First-principles data

Compound, Symmetry, Functional, Result
Rb2PdH6, "Fm-3m, #225", GGA-PBEsol, hole effective mass (harmonic mean over directions) 3.560 m₀; G_VRH 7.32 GPa; modulus of elasticity (Hill average) 18.89 GPa; elastic tensor component C11 24.66 GPa; elastic tensor component C12 10.19 GPa
HfNi2B2, "Fmmm, #69", GGA-PBEsol, volume per atom 10 A^3/atom
VMoN2, "Amm2, #38", LDA, density of states N(E) averaged over approximately EF ± 0.2 eV 0.481 states/eV per atom
MgAl4As4Se, "R3m, #160", PET-OMat-S (machine-learned potential), elastic tensor component C44 26.13 GPa; Hill-averaged Poisson ratio 0.272; longitudinal acoustic velocity (polycrystalline average) 5.485 km/s; vt (polycrystal) 3.068 km/s; elastic-constant Debye temperature TD 351.6 K